Computed values

an O vacancy near the interface of amorphous SiO2 on amorphous InGaZnO4 (model 2), 0.5 Å into the amorphous InGaZnO4 from interface 2, total charge +2, reaction: H in the O vacancy + H on a nearby anion → the vacancy + H2; r2SCAN (remark: one path at one site in one model; an end point may not be fully relaxed; more than one step, with one saddle converged; not checked against measurements); forward activation energy: 2.18 eV; back-reaction barrier, Eb,rev: 2.31 eV
reaction MoCp(CO)2(NO)* → MoCp(CO)2* + NO* on Mo(110) precovered with 1.7 (Cp) per nm², surface cell area 1.75 nm²; optB88-vdW//rev-vdW-DF2 (remark: the same calculation in rev-vdW-DF2 missed its lab check on clean surfaces' barriers; the barrier may be too high, as the path starts above the reactants' lowest state); transition-state energy referenced to the vapour-phase reactant: -5.44 eV
CHC-covered N-terminated ε-TaN(10-11) surface, surface cell area 1.12 nm²; r2SCAN+rVV10//rev-vdW-DF2 (remark: not checked against measurements; at best metastable in rev-vdW-DF2); mean formation energy per adsorbate at 8.9 per nm², against CH4(g) and H2(g): 3.69 eV; mean formation energy per adsorbate at 10.7 per nm², against CH4(g) and H2(g): 3.90 eV
InGaZnO4 with an amorphous structure, Zn atom (bonded to 3 O; to 4 O without the defect; 2.53 Å from the defect) at an O vacancy (charge 0; the missing O was bonded to 1 In, 1 Ga and 2 Zn; nearest metals Ga at 1.8 Å, In at 2.3 Å, Zn at 2.5 Å, Zn at 2.5 Å and Zn at 3.2 Å); HSE06 on r2SCAN geometries (remark: such values missed their lab check; a learned potential made the glass); zinc-67 quadrupolar coupling C_Q: 50.0 MHz
diffusion of the Al interstitial or interstitialcy along the Σ13 (510)[001] symmetric tilt grain boundary in diamond-cubic Si, with charge +1; PBEsol (remark: not checked against measurements; no finite-size charge correction); migration energy along [001]: 1.57 eV; migration energy along [1-50]: 1.38 eV
monoclinic HfO2 [P21/c], Pd on Hf's site, net spin 0 μB at charge 0 and 1 μB at charge -1; HSE06; configuration-coordinate difference ΔQ between the q = 0 and q = -1 equilibrium geometries: 2.19 amu^½ Å; ΔR_max between charge states 0 and -1: 0.23 Å
wurtzite Al0.75Sc0.25N with Mg on 4.17% of the cation sites and Si on 4.17% of the cation sites, stress-free, one quasi-random Al32Sc12Si2Mg2N48 cell; r2SCAN (remark: not checked against measurements); unit-cell dimension a: 3.227 Å; c-axis lattice parameter: 5.009 Å
breakup of the free negative ion GeHBr⁻ into GeBr and H⁻ fragments; ωB97M-V//ωB97X-D3(BJ) (remark: not checked against measurements); reaction energy for dissociation at 0 K: 3.35 eV